Calculated properties

According to harmonic transition-state theory on rev-vdW-DF2, the dissociation of adsorbed AlH2F into adsorbed AlH2 and F on Ru(0001) (remark: this method missed its lab check on barriers) has a log10 of the forward rate constant in s⁻¹ (200 °C) of -7.4, a log10 of the forward rate constant in s⁻¹ (300 °C) of -3.9, a log10 of the forward rate constant in s⁻¹ (400 °C) of -1.4, a log10 of the backward rate constant in s⁻¹ (300 °C, per site at unit coverages) of 11.8 and a log10 of the reaction probability per collision from the gas (300 °C) of 0.0.
According to PBE0-D3(BJ), gaseous ScCl2(SH) has a Sc-Cl distance (centre to ligand) of 2.277 Å, a Sc-S distance (centre to ligand) of 2.366 Å, an intrinsic atomic orbital charge on the central Sc of 1.28 e and a Bader charge on the central Sc of 1.96 e.
At the scalar-relativistic r2SCAN level, an isolated pair of neutral Ca and I atoms (lowest electronic state found, classical scattering by the repulsive part of the potential, Ca striking I at rest, by laboratory energy) (remark: not checked against measurements) shows a nuclear stopping cross section (at 132 eV) of 245 eV Å², a nuclear stopping cross section (at 395 eV) of 429 eV Å², a nuclear stopping cross section (at 1316 eV) of 706 eV Å² and a nuclear stopping cross section (at 3947 eV) of 1050 eV Å².
According to r2SCAN on HSE06 geometries, the point defect Y_Hf in monoclinic HfO2 (charge 0, spin 1/2, about C1 symmetry, nucleus: O with 2 Hf at 1.99 to 2.10 Å and 1 Y at 2.16 Å, 2.9 Å from the atom with the most spin) (remark: a lower, rearranged state exists) has a quadrupole coupling eQVzz/h of ¹⁷O of -1.09 MHz and a net spin on the atom (in its Voronoi cell) of 0.042 electrons.
According to hybrid DFT (HSE06), a Mg_Si-N_O pair in low quartz (SiO2) (charge +2, spin 1/2, about C1 symmetry, nucleus: O with 1 N at 1.31 Å and 1 Si at 1.69 Å, 1.31 Å from the atom with the most spin) has a net p spin on the atom (in its PAW sphere) of 0.090 electrons.
At the HSE06 on r2SCAN geometries level, a Ga atom (bonded to 5 O; 3.64 Å from the defect) at interstitial H (charge +1; as a hydroxyl; nearest metals Ga at 2.6 Å, In at 2.6 Å, Zn at 2.6 Å, Zn at 2.9 Å and Ga at 3.2 Å) in glassy InGaZnO4 (remark: such values missed their lab check; a learned potential made the glass; includes a lasting rearrangement of the glass) shows a quadrupole coupling C_Q of ⁷¹Ga of 18.7 MHz.
At the DFT (r2SCAN) level, a Zn atom (bonded to 4 O; 3.40 Å from the defect) at an O vacancy holding one H (charge +1; as H on metal; the missing O was bonded to 2 In and 2 Zn; nearest metals Zn at 1.8 Å, Zn at 1.9 Å, In at 2.0 Å, In at 2.6 Å and In at 3.7 Å) in amorphous In-Ga-Zn oxide (In:Ga:Zn = 4:2:3) (remark: not checked against measurements; a learned potential made the glass; without the cell's charged background, about 0.2 eV higher per unit of positive charge; with the core hole its sign may differ) shows an initial-state Zn 1s binding-energy shift (relative to its element's mean in the defect-free film) of -0.08 eV and an initial-state Zn 1s binding-energy shift (relative to the same atom without the defect) of 0.08 eV.
According to HSE06 on r2SCAN geometries, GaAs (F-43m) with Se replacing 3.12% of the As atoms (6.9×10²⁰ cm⁻³) (without spin-orbit coupling, periodic arrangement of neutral dopant atoms, undoped bulk r2SCAN cell dimensions) (remark: not checked against measurements; the sampled k-points may miss some valleys) has a Fermi level above the conduction band edge of 0.748 eV.
According to optB88-vdW//rev-vdW-DF2, the reaction HI* + O* → OH* + I* on Mo(111) (remark: not checked against measurements) has a reaction energy (each species adsorbed separately) of -1.88 eV.
According to B2GP-PLYP-D3(BJ)//ωB97X-D3(BJ), the gas-phase dissociative ionization e⁻ + Zr(NMe2)(OH)2 → Zr(OH)2⁺ + NMe2 + 2 e⁻ (remark: not checked against measurements) has a thermochemical threshold energy at 0 K of 10.26 eV.
At the r2SCAN + T-matrix and Boltzmann transport level, Ir on C's site in C (Fd-3m) (charge +1, no free-carrier scattering, 1e20 defects/cm³) (remark: this method missed its lab check on dopants that give free carriers) shows a mean phonon-defect scattering rate (4 THz) of 72 ns⁻¹, a mean phonon-defect scattering rate (6 THz) of 330 ns⁻¹, a mean phonon-defect scattering rate (8 THz) of 68 ns⁻¹, a mean phonon-defect scattering rate (12 THz) of 47 ns⁻¹, a mean phonon-defect scattering rate (16 THz) of 86 ns⁻¹ and a mean phonon-defect scattering rate (24 THz) of 110 ns⁻¹.
According to PBE0-D3(BJ)//ωB97X-D3(BJ), gaseous AlH(NEtMe2) (name: (ethyldimethylamine)hydridoaluminium) (remark: not checked against measurements; more diffuse functions might bind the anion more; the ion is at best metastable) has an anion vertical detachment energy (the anion is in loosely held pieces) of 0.42 eV.